## CsGeSbI6 (space group P-31c, trigonal)
evGW0@r2SCAN results
calculated bandgap energy: 3.83 eV

## RhPt2AlGa (space group Cmmm, orthorhombic), +1.2% biaxial strain parallel to (100)
PBEsol results
calculated bandgap energy: 0.00 eV

## MnAg3 (space group P4/mmm, tetragonal)
AM05 results
net spin moment: 0.00 μ_B/atom

## Mo10CuNiAl4 (space group I-42m, tetragonal)
PBEsol results
density of electronic states g(E) within roughly 0.4 eV on either side of the Fermi level: 0.648 states/eV per atom

## Y4Co2Sn5 (space group C2/m, monoclinic), +0.5% biaxial strain parallel to (010)
r2SCAN results
distance from Y to its farthest first-shell neighbor: 3.948 Å
strain perpendicular to the (010) plane: -0.390 %

## SnBi2ZrO6 (space group R3, rhombohedral), under +1.5% shear between [0001] and [1-100]
MACE-MPA-0 (machine-learned potential) results
ΔE vs. the undeformed cell: 0.182 meV atom⁻¹
τ: 0.233 GPa

## ordered SrCuCrTe0.5S2.5 (space group Pm, monoclinic), cell parameters taken from Ba2Cu2Cr2TeS5
HSE06 results
calculated bandgap energy: 1.06 eV

## HfPd2Se6 (space group C2/m), -1% biaxial strain in the (010) plane
HSE06 results
remark: doubtful
calculated minimum direct energy gap: 0.964 eV

## Ca2LiAuIn4 (space group Amm2, orthorhombic)
HSE06 results
E_f: -0.48 eV/atom

## CdHg2Zn2S5 (space group R3m)
Stillinger-Weber (force field) results
remark: without LO-TO splitting
highest optical phonon frequency at Γ: 447 1/cm

## YHfPt2 (space group P4/mmm, tetragonal)
WC results
avg. Fermi velocity vF: 4.523 10⁵ m/s

## W2VSnSe8 (space group P3m1, trigonal)
r2SCAN+rVV10 results
net spin moment: 0.10 μ_B/atom

## Sr2AlNbO6 (space group P4/mmm, tetragonal)
HSE12 results
calculated bandgap energy: 2.28 eV

## Mg3PtAu2 (space group P4/mmm, tetragonal)
HSE06 results
density of electronic states g(E) within roughly 0.2 eV on either side of the Fermi level: 0.252 states/eV per atom

## Ag5Au2 (space group I4/mmm), +2% biaxial strain in the (100) plane
MS-B86bl results
calculated bandgap energy: 0.00 eV

## Pd5AuBi4 (space group Immm), at 4 GPa
BEEF-vdW results
density of electronic states g(E) within roughly 0.2 eV on either side of the Fermi level: 0.460 states/eV per atom

## CrSn2O6 (space group P42/mnm, tetragonal), uniaxial strain ε = -2.4% along [110]
MACE-MPA-0 (machine-learned potential) results
cell volume per atom: 11.5 A^3/atom

## TaMo2 (space group P63/mmc, hexagonal)
MACE-MPA-0 (machine-learned potential) results
Hill shear modulus: 52.09 GPa
Young's modulus E in the Hill approximation: 145.1 GPa
elastic constant C11: 310.5 GPa
elastic constant C12: 187.5 GPa
elastic constant C13: 180.2 GPa
elastic constant C33: 310.8 GPa

## Y3Ta2N5O2 (space group I4/mmm, tetragonal)
r2SCAN results
cell volume per atom: 13.3 A^3/atom

## BaCaHgAs2 (space group Cmc21, orthorhombic)
rev-vdW-DF2 results
calculated bandgap energy: 0.19 eV

## HfTa3 (space group Fm-3m)
WC results
calculated bandgap energy: 0.00 eV

## R-Nb2O5
r2SCAN results
average electron effective mass: 0.65 m₀
experimental value: Nb2O5 (α): electron mass 4 m_e (oxygen-deficient, n-type, Seebeck effect)

## Nb3CrAl2B2 (space group P3m1, trigonal)
LDA results
remark: doubtful: it includes the strain energy of another functional's geometry
E_f: -0.33 eV/atom

## Mg2Cd5Te7 (space group R3m, rhombohedral), +2.25% biaxial strain parallel to (0001)
HSE12s results
calculated bandgap energy: 1.70 eV